First-principles data

compound  symmetry  case  functional  remark  result
PtAl  P213  V(Al)  r²SCAN  not checked against measurements  ΔVm 4.4 Å3; Vineyard attempt frequency 3.3 THz; absolute value of the saddle-point imaginary phonon frequency 3.1 THz
YSi  Cmcm  Y(i)  r²SCAN  not checked against measurements  ΔVm along a 8.9 Å3; Vineyard attempt frequency along a 3.4 THz; magnitude of the imaginary frequency at the saddle point for migration along a 1.3 THz